Simulation summary

amorphous InGaZnO4 of low density (5.24 g/cm³), O atom (bonded to 1 Ga and 2 Zn; 3.56 Å from the defect) at interstitial H (charge -1; as H on metal; nearest metals Zn at 1.6 Å, Zn at 1.8 Å, Zn at 3.3 Å, Ga at 3.4 Å and Ga at 3.7 Å)
functional: HSE06 on r²SCAN geometries
remark: such values missed their lab check; a learned potential made the glass; usually not the lowest form at this charge; the sign means little, as η is near 1
¹⁷O C_Q: 4.22 MHz